MoCl5* + SiH3* → MoCl4* + SiH3Cl* on tetragonal MoSi2(112) (Si termination) was studied in RPBE//rev-vdW-DF2 (remark: only an estimate, as no saddle converged; further bonds break past the saddle), where its activation barrier from the separately adsorbed reactants equals 1.65 eV.